First-principles data

Crystal; System; Method; Remark; Absolute energy difference between the two domains [eV]
La impurity replacing Hf at the 180° DW on (010) in the polar o-phase (Pca2_1) of Hf0.5Zr0.5O2; tetragonal pattern preserved, polar layers aligned, layered cation order alternating along c, ε = -1% biaxial ⊥ polar axis, q = -1, site (0, 0, 0) in the non-polar parent cell, 53 Å² of wall per defect; PBEsol on r2SCAN+rVV10 geometries; "not checked against measurements; uncorrected for its images' field, which can attract the wall"; 0.000